Calculated properties

* Mg4IrPt3 in P4/mmm: r²SCAN ⟨q_Bader⟩(Mg) 1.63 e, ⟨q_Bader⟩(Ir) -1.72 e, ⟨q_Bader⟩(Pt) -1.60 e
* Sr3Cr2O8 in C2: r2SCAN+U ⟨q_Bader⟩(Sr) 1.66 e, ⟨q_Bader⟩(Cr) 2.08 e, ⟨q_Bader⟩(O) -1.14 e
* CaOs4Si2 in Cmmm: r²SCAN ⟨q_Bader⟩(Ca) 1.40 e, ⟨q_Bader⟩(Os) -0.38 e, ⟨q_Bader⟩(Si) 0.06 e
* Ca2TiPt7P3 in I-4m2: r²SCAN ⟨q_Bader⟩(Ca) 1.44 e, ⟨q_Bader⟩(Ti) 1.71 e, ⟨q_Bader⟩(Pt) -0.58 e, ⟨q_Bader⟩(P) -0.17 e
* Ag3GaSe3 in P21/c: r²SCAN ⟨q_Bader⟩(Ag) 0.35 e, ⟨q_Bader⟩(Ga) 1.04 e, ⟨q_Bader⟩(Se) -0.69 e
* SrPtSi2 in R-3m: r²SCAN ⟨q_Bader⟩(Sr) 1.37 e, ⟨q_Bader⟩(Pt) -1.85 e, ⟨q_Bader⟩(Si) 0.24 e
* Hf4AuZnN2 in P-6m2: r²SCAN ⟨q_Bader⟩(Hf) 1.66 e, ⟨q_Bader⟩(Au) -1.49 e, ⟨q_Bader⟩(Zn) -1.11 e, ⟨q_Bader⟩(N) -2.02 e
* Mg5AgAu2 in Pbam: r²SCAN ⟨q_Bader⟩(Mg) 1.52 e, ⟨q_Bader⟩(Ag) -2.24 e, ⟨q_Bader⟩(Au) -2.68 e
* PrPd2Ge in Pnma: r²SCAN ⟨q_Bader⟩(Pr) 1.59 e, ⟨q_Bader⟩(Pd) -0.70 e, ⟨q_Bader⟩(Ge) -0.19 e
* FeNiIr4Ga2 in P4/mmm: r²SCAN ⟨q_Bader⟩(Fe) 0.90 e, ⟨q_Bader⟩(Ni) 0.40 e, ⟨q_Bader⟩(Ir) -0.74 e, ⟨q_Bader⟩(Ga) 0.84 e
* Sc3AlO in Pm-3m: r²SCAN ⟨q_Bader⟩(Sc) 1.30 e, ⟨q_Bader⟩(Al) -2.31 e, ⟨q_Bader⟩(O) -1.60 e
* KLaMgBr6 in P-31c: r2SCAN+rVV10 ⟨q_Bader⟩(K) 0.86 e, ⟨q_Bader⟩(La) 2.03 e, ⟨q_Bader⟩(Mg) 1.72 e, ⟨q_Bader⟩(Br) -0.77 e
* SrMg22Zn6 in Fm-3m: r²SCAN ⟨q_Bader⟩(Sr) 1.15 e, ⟨q_Bader⟩(Mg) 0.94 e, ⟨q_Bader⟩(Zn) -3.65 e
* Y2CoSi3 in Fmmm: r²SCAN ⟨q_Bader⟩(Y) 1.71 e, ⟨q_Bader⟩(Co) -1.02 e, ⟨q_Bader⟩(Si) -0.80 e
* Mg2Ni3P in R-3m: r²SCAN ⟨q_Bader⟩(Mg) 1.60 e, ⟨q_Bader⟩(Ni) -0.74 e, ⟨q_Bader⟩(P) -0.97 e
* AgHg2GaSe4 in I-42m: r2SCAN+rVV10 ⟨q_Bader⟩(Ag) 0.34 e, ⟨q_Bader⟩(Hg) 0.43 e, ⟨q_Bader⟩(Ga) 1.08 e, ⟨q_Bader⟩(Se) -0.57 e
* Sr2ScSbO6 in P21/c: r²SCAN ⟨q_Bader⟩(Sr) 1.63 e, ⟨q_Bader⟩(Sc) 2.11 e, ⟨q_Bader⟩(Sb) 3.07 e, ⟨q_Bader⟩(O) -1.41 e
* PbSnS2 in Pmc21: r2SCAN+rVV10 ⟨q_Bader⟩(Pb) 1.03 e, ⟨q_Bader⟩(Sn) 1.00 e, ⟨q_Bader⟩(S) -1.01 e
* K5ClF4 in R-3m: r²SCAN ⟨q_Bader⟩(K) 0.87 e, ⟨q_Bader⟩(Cl) -0.83 e, ⟨q_Bader⟩(F) -0.87 e
* KTlHfTe3 in P21/m: r2SCAN+rVV10 ⟨q_Bader⟩(K) 0.79 e, ⟨q_Bader⟩(Tl) 0.45 e, ⟨q_Bader⟩(Hf) 1.86 e, ⟨q_Bader⟩(Te) -1.03 e
* FeNi4Ir in Cmmm: r²SCAN ⟨q_Bader⟩(Fe) 0.70 e, ⟨q_Bader⟩(Ni) 0.01 e, ⟨q_Bader⟩(Ir) -0.75 e
* Rb2TlPuCl6 in P21/c: r2SCAN+U ⟨q_Bader⟩(Rb) 0.88 e, ⟨q_Bader⟩(Tl) 0.76 e, ⟨q_Bader⟩(Pu) 2.06 e, ⟨q_Bader⟩(Cl) -0.76 e
* cobalt metaphosphate in C2/c: r2SCAN+U ⟨q_Bader⟩(Co) 1.52 e, ⟨q_Bader⟩(P) 3.89 e, ⟨q_Bader⟩(O) -1.55 e
* LaAu4Al8Si in P4mm: r²SCAN ⟨q_Bader⟩(La) 1.49 e, ⟨q_Bader⟩(Au) -3.50 e, ⟨q_Bader⟩(Al) 1.80 e, ⟨q_Bader⟩(Si) -1.88 e